* Si(NH2)(OH)2-NHSiH3 + HO2⁻ (O-O intact) in aqueous solution, Si-N bond cleavage (silicon nitride cluster model), 3 additional explicit H₂O, etchant at 1 mol L⁻¹, associative reaction path: LC-ωPBE-D3(BJ)/SMD//B3LYP-D4 (remark: this method missed its lab check) ΔG of the reactant complex vs. separated reactants (25 °C) 2.2 kJ mol⁻¹, ΔG‡(TS1) vs. separated reactants (Si–O formation, 25 °C) 33.2 kJ mol⁻¹, free-energy difference at 25 °C (first intermediate, an adduct, minus separated reactants) 17.4 kJ mol⁻¹, free energy of the hydrogen-transfer transition state TS2 with respect to the isolated reactants at 25 °C 38.6 kJ mol⁻¹, ΔG(IM2) relative to isolated reactants (adduct, T = 25 °C) 29.0 kJ mol⁻¹, G(TS3, Si-N breaking) − ΣG(isolated reactants) at 25 °C 36.2 kJ mol⁻¹
* monoclinic ZrO2, Ti_Zr-O_i, charge 0, atom: O with 1 O at 1.48 Å and 3 Zr at 2.12 to 2.71 Å, part of the defect: HSE06 ΔSCF on r²SCAN geometries (remark: such values missed their lab check) ΔEB(O 1s) relative to the perfect-crystal O site average 2.09 eV
* individual Au atom on the (100) surface of Ir: transition-state theory on r²SCAN+rVV10 (remark: this method missed its lab check on barriers) per-path rate constant for hopping in the lowest-barrier direction at 25 °C 150 s⁻¹, per-path rate constant for hopping in the lowest-barrier direction at 100 °C 16000 s⁻¹, per-path rate constant for hopping in the lowest-barrier direction at 250 °C 3.2e+06 s⁻¹, per-path rate constant for hopping in the lowest-barrier direction at 400 °C 6.2e+07 s⁻¹
* amorphous Ga-Zn oxide (Ga:Zn = 2:1), O atom (bonded to 2 Ga and 1 Zn at 1.82 to 2.05 Å), defect-free, quenched sample 6: r²SCAN with semicore states (remark: such values missed their lab check; a learned potential made the glass) ¹⁷O QCC (C_Q) -4.93 MHz
* zinc-blende GaP (space group F-43m), Mg on Ga's site next to a vacancy of P, charge -3, spin 1/2, about Cs symmetry, nucleus: P with 4 Ga at 2.33 to 2.43 Å, 2.43 Å from the atom with the most spin, mean of 2 alike: r²SCAN on HSE06 geometries atomic spin population (Voronoi partitioning) 0.029 electrons
* am-Ga2O3, O atom (bonded to 3 Ga; 3.16 Å from the defect) at interstitial H (charge -1; as H on metal; nearest metals Ga at 1.7 Å, Ga at 1.9 Å, Ga at 2.8 Å, Ga at 3.2 Å and Ga at 3.3 Å): DFT-r2SCAN (remark: not checked against measurements; a learned potential made the glass; usually not the lowest form at this charge; without the cell's charged background, about 0.2 eV higher per unit of positive charge; with the core hole its sign may differ) initial-state contribution to the O 1s binding energy shift from the average over O atoms in the defect-free film 0.02 eV, O 1s BE shift (initial state only, same atom, defective minus pristine) -0.04 eV
* unmodified RuAl (110) surface, ordered monolayer of the amine C10H6F17N (R-NH2 → RNH2*, R = 1H,1H,2H,2H-perfluorodecyl), 3.19 × 10¹⁴ molecules/cm², 2 per cell: r²SCAN+rVV10 on rev-vdW-DF2 geometries (remark: this kind of calculation missed its lab check; r2SCAN+rVV10's magnetism here may be an artefact; such changes were mostly too negative) ΔΦ -1.14 eV
* reaction Al(EtCp)I2* → Al(EtCp)I* + I* on Al-terminated Ni2Al3(10-11): harmonic transition-state theory on optB88-vdW//rev-vdW-DF2 (remark: the same calculation in rev-vdW-DF2 missed its lab check on barriers) log10 kb (s⁻¹ per site, unit coverages) at 300 °C 9.9, log₁₀ of the surface reaction probability per collision from the gas phase at 300 °C 0.0
* the transition state in the aqueous cleavage of the Ge-Si bond of Ge(SiH3)3-SiH3 (a cluster model of SiGe) by water (helped by H3PO4), 3 further explicit waters, etchant at 1 mol/L, direct path with no adduct; at this point: Ge-O forms, Ge-Si breaks and H transfer: ωB97M-V/SMD//B3LYP-D4 WBI(Ge–Si_leaving) 0.47, IAO charge on the central Ge atom -0.10 e, intrinsic atomic orbital (IAO) charge of the departing silicon 0.57 e, Wiberg bond index (WBI) for the incipient Ge–O bond 0.04
* hafnon (HfSiO4), La_Hf-P_Si, charge +1, spin 1/2, about C2v symmetry, nucleus: Hf with 8 O at 2.08 to 2.34 Å, 2.15 Å from the atom with the most spin, mean of 2 alike: r²SCAN on HSE06 geometries (remark: not a gapped ground state in this method) atomic spin population (Voronoi partitioning) -0.005 electrons
* InP, N_P-V_P, charge state +3: DFT-r2SCAN net atomic charge from Bader analysis for one In atom 1.7 Å from the center of the defect 0.93 e, In Bader charge averaged over 2 atoms located 3.1 Å from the center of the defect 0.97 e, P Bader charge averaged over 3 atoms located 3.5 Å from the center of the defect -0.81 e, In Bader charge averaged over 2 atoms located 3.8 Å from the center of the defect 0.76 e, net atomic charge from Bader analysis for one In atom 4.2 Å from the center of the defect 0.93 e, P Bader charge averaged over 2 atoms located 4.6 Å from the center of the defect -0.81 e
* zinc-blende AlAs (space group F-43m), Si on Al's site next to interstitial H, charge 0, C3v symmetry: DFT-r2SCAN H-Si bond distance at the defect in the 64-site cell with one k-point 1.538 Å, net spin magnetic moment 0 μ_B
* adlayer of dmap on Al-terminated NiAl(100), 1.49 nm² cell, dmap: 1-dimethylamino-2-propoxide: optB88-vdW//rev-vdW-DF2 (remark: not checked against measurements) ΔEf per adsorbate at θ = 4.7 nm⁻² (ref. CH4(g), H2O(g), NH3(g), H2(g)) 2.67 eV
* InAl3As4 (space group P-43m), C on Al's site, an ordered alloy: r²SCAN with HSE06 band edges (remark: this method missed its lab check) (+1/0) level relative to the valence band maximum 1.24 eV, donor ionization energy (+1/0) 0.91 eV, acceptor ionization energy (0/-1) 1.58 eV, (0/-1) level's depth below the conduction band minimum 0.57 eV
* CdTe, As_Te-P_Te, charge +2, C1 symmetry, further mode above the host's phonon bands: the 2nd highest of 4 calculated, largest on a Cd with 3 Te as neighbours: DFT-r2SCAN (remark: the defect has a further local mode, which wasn't calculated) harmonic frequency 173 cm⁻¹
* unsupported 6-cation-layer (111) slab cleaved from ferroelectric o-Hf0.5Zr0.5O2 (Pca21), polar axis c, Hf and Zr in alternate planes, with 1 × (OH⁻ added on the positive face and H⁺ added on the negative face), doped with 2 Gd for Hf and 1 O vacancy per 45 Å² cell, dopants in the outermost cation layer at the polarization's negative face: r²SCAN+rVV10 (remark: not checked against measurements; includes a lasting rearrangement of the host; sensitive to the arrangement of H; the k-mesh can miss a band edge; 4f levels left out) ionization potential (IP) on the positive-polarization side 6.57 eV, ionisation energy I of the surface with negative bound charge 5.17 eV, Eea (positively polarised face) 2.61 eV, χ (P⁻ surface) 1.20 eV, theoretical energy band gap (counting any surface states) 3.97 eV